First-principles data

Crystal	Space group	System	Functional	Result
orthorhombic GaMn	#63	+3.6% shear strain between [100] and [010]	DFT (LDA)	electronic density of states near the Fermi level (within about 0.2 eV) 0.680 states/eV per atom; average vF 3.279 10⁵ m/s; spin polarization near the Fermi level -18.24 %; largest local spin magnetic moment μ_spin 2.647 μB
orthorhombic Au5Pt	#65	-1.2% biaxial strain in the (100) plane	DFT-PBEsol	electronic density of states near the Fermi level (within about 0.2 eV) 0.310 states/eV per atom; energy relative to the unstrained structure 2.056 meV atom⁻¹; mean in-plane stress σ∥ (positive = tensile) -1.881 GPa
monoclinic AlBIr4Tl4	#12	-	DFT (LDA)	electronic density of states near the Fermi level (within about 0.2 eV) 0.360 states/eV per atom
cubic BHfRu3	#221	-	mBEEF	electronic density of states near the Fermi level (within about 0.2 eV) 0.381 states/eV per atom
tetragonal SbTaTi	#139	+3.6% shear strain between [001] and [110]	hybrid DFT (HSE06)	electronic density of states near the Fermi level (within about 0.2 eV) 0.414 states/eV per atom; energy relative to the unstrained structure 2.902 meV atom⁻¹; shear stress component 1.353 GPa
C15 TaV2	Fd-3m	-	DFT (LDA)	electronic density of states near the Fermi level (within about 0.2 eV) 1.536 states/eV per atom
TaIr	P4/mmm	-	DFT-PBEsol	electronic density of states near the Fermi level (within about 0.2 eV) 0.723 states/eV per atom; average vF 6.476 10⁵ m/s; G_VRH 121.6 GPa; Hill-averaged Young's modulus 321.2 GPa; c11 489.7 GPa; c12 167.3 GPa
orthorhombic Ir2ScTa	#65	-	DFT-PBEsol	electronic density of states near the Fermi level (within about 0.2 eV) 0.739 states/eV per atom; average vF 4.441 10⁵ m/s; G_VRH 83.44 GPa; Hill-averaged Young's modulus 224.0 GPa; ħω_p (directional average) 5.515 eV; (ρλ)_avg over directions 8.705 10⁻¹⁶ Ω m²
monoclinic AlBi3In2	#8	-	DFT-PBEsol	electronic density of states near the Fermi level (within about 0.2 eV) 0.421 states/eV per atom
tetragonal Hf3Sc2Zn	#123	-	vdW-DF3-opt2	electronic density of states near the Fermi level (within about 0.2 eV) 1.117 states/eV per atom
Mn2CuMoO6	R3	-	optB88-vdW	electronic density of states near the Fermi level (within about 0.2 eV) 0.451 states/eV per atom; spin polarization near the Fermi level -62.16 %; largest local spin magnetic moment μ_spin 3.873 μB
tetragonal Cu5Ni	#123	-	DFT (r2SCAN)	electronic density of states near the Fermi level (within about 0.2 eV) 0.441 states/eV per atom
monoclinic Al3SSe	#10	-	r2SCAN+SOC	electronic density of states near the Fermi level (within about 0.2 eV) 0.182 states/eV per atom
orthorhombic AlMo2Ru	#71	-	hybrid DFT (HSE06)	electronic density of states near the Fermi level (within about 0.2 eV) 0.379 states/eV per atom; average vF 5.740 10⁵ m/s
orthorhombic N5Nb4Ta	#38	on the lattice of TaW4N5	DFT-PBEsol	electronic density of states near the Fermi level (within about 0.2 eV) 0.098 states/eV per atom
trigonal Co2CuNi3	#164	on the lattice of Ti3Co2Cu	DFT (r2SCAN)	electronic density of states near the Fermi level (within about 0.2 eV) 1.312 states/eV per atom; spin polarization near the Fermi level -73.76 %; largest local spin magnetic moment μ_spin 2.201 μB
cubic RhRuSnZn	#216	-	HSEsol	electronic density of states near the Fermi level (within about 0.2 eV) 0.221 states/eV per atom; average vF 10.07 10⁵ m/s
cubic NbTi2	#227	-	mBEEF	electronic density of states near the Fermi level (within about 0.2 eV) 1.293 states/eV per atom; spin polarization near the Fermi level -2.48 %; largest local spin magnetic moment μ_spin 0.776 μB
VTiCN	R3m	at 7.5 GPa	r2SCAN+rVV10	electronic density of states near the Fermi level (within about 0.2 eV) 0.396 states/eV per atom; average vF 4.527 10⁵ m/s
TaF4	I4/mmm	-2% biaxial strain in the (001) plane	vdW-DF3-opt1	electronic density of states near the Fermi level (within about 0.2 eV) 0.568 states/eV per atom; energy relative to the unstrained structure 12.26 meV atom⁻¹; mean in-plane stress σ∥ (positive = tensile) -8.079 GPa
Zr3AlC	Pm-3m	-	SCAN+rVV10	electronic density of states near the Fermi level (within about 0.2 eV) 0.433 states/eV per atom
cubic niobium monoxide	#221	-1% uniaxial strain along [111]	WC	electronic density of states near the Fermi level (within about 0.2 eV) 0.377 states/eV per atom; energy relative to the unstrained structure 1.209 meV atom⁻¹; σ (uniaxial, tension positive) -3.085 GPa
tetragonal AgAuC2Ir2Lu4	#139	+1.12% shear strain between [100] and [001]	DFT-PBEsol	electronic density of states near the Fermi level (within about 0.2 eV) 0.275 states/eV per atom; energy relative to the unstrained structure 0.333 meV atom⁻¹; shear stress component 0.544 GPa
orthorhombic PdSi2Zr2	#71	-	r2SCAN+rVV10	electronic density of states near the Fermi level (within about 0.2 eV) 0.565 states/eV per atom